Simulation summary

Formula & Case & Method & Remark & Harmonic vibrational frequency [cm⁻¹] \\
\hline
α-cristobalite SiO2(101) with 4.9 NH2 per nm² & band of the Si-N stretch of NH2 bonded to Si (one mode per cell) at the reacting site before the step N-H* + SiMe3(NMe2) → N-SiMe3* + HNMe2, 1.6 nm² cell & PBEsol & such values missed their lab check in r2SCAN+rVV10; one of several forms of this termination & 863 \\